{"formula": "trigonal CNbOV", "sg": "No. 156", "xc": "DFT-PBEsol", "bulk modulus B0 [GPa]": 268}
{"formula": "diamond cubic Si", "case": "under an applied pressure of 8 GPa", "xc": "DFT-PBEsol", "bulk modulus B0 [GPa]": 126, "expt.": "Si (Fd-3m) at ambient pressure: bulk modulus 98.8 GPa (isothermal)"}
{"formula": "rock-salt YSe", "sg": "Fm-3m", "xc": "DFT-PBEsol", "bulk modulus B0 [GPa]": 87, "expt.": "bulk modulus 82 GPa"}
{"formula": "α-BeO", "case": "(0001) in-plane biaxial strain of -1%", "xc": "DFT-PBEsol", "bulk modulus B0 [GPa]": 233, "expt.": "unstrained BeO (wurtzite, P63mc): bulk modulus 212 GPa (isothermal)"}
{"formula": "hexagonal MgNa5", "sg": "No. 189", "xc": "DFT-PBEsol", "bulk modulus B0 [GPa]": 11}
{"formula": "TiVC2", "sg": "P4/mmm", "xc": "DFT-PBEsol", "bulk modulus B0 [GPa]": 295}
{"formula": "tetragonal AgRu2Ti", "sg": "No. 119", "xc": "DFT-PBEsol", "bulk modulus B0 [GPa]": 226}
{"formula": "cubic AuGeLi2", "sg": "No. 216", "xc": "DFT-PBEsol", "bulk modulus B0 [GPa]": 72}